At the r2SCAN+rVV10 level, AsSe3Tl3 (R3m) shows a magnetic moment of 0.00 μB/atom.

According to DFT-r2SCAN, A15 SiV3 (Pm-3n) (remark: the magnetic order is undecided) has a magnetic moment of 0.19 μB/atom.

At the r2SCAN+rVV10 level, Mg2S3Zr (P-3m1) shows a magnetic moment of 0.00 μB/atom.

According to DFT-r2SCAN, AlC2Hf4 (Cmcm) has a magnetic moment of 0.00 μB/atom.